DFT results

[DFT (r2SCAN)] ScCr2HfS6 (No. 146): mean atoms-in-molecules (AIM) charge on Sc = 1.88 e, mean atoms-in-molecules (AIM) charge on Cr = 1.34 e, mean atoms-in-molecules (AIM) charge on Hf = 2.27 e, mean atoms-in-molecules (AIM) charge on S = -1.14 e
[DFT (r2SCAN)] CaBiGaO4 (No. 63): mean atoms-in-molecules (AIM) charge on Ca = 1.62 e, mean atoms-in-molecules (AIM) charge on Bi = 1.86 e, mean atoms-in-molecules (AIM) charge on Ga = 1.85 e, mean atoms-in-molecules (AIM) charge on O = -1.33 e
[r2SCAN+U+rVV10] ordered Rb0.5Li0.5FeBr4 (No. 12): mean atoms-in-molecules (AIM) charge on Rb = 0.88 e, mean atoms-in-molecules (AIM) charge on Li = 0.91 e, mean atoms-in-molecules (AIM) charge on Fe = 1.43 e, mean atoms-in-molecules (AIM) charge on Br = -0.58 e
[DFT (r2SCAN)] LaFeRuP2 (No. 119): mean atoms-in-molecules (AIM) charge on La = 1.56 e, mean atoms-in-molecules (AIM) charge on Fe = 0.27 e, mean atoms-in-molecules (AIM) charge on Ru = -0.26 e, mean atoms-in-molecules (AIM) charge on P = -0.78 e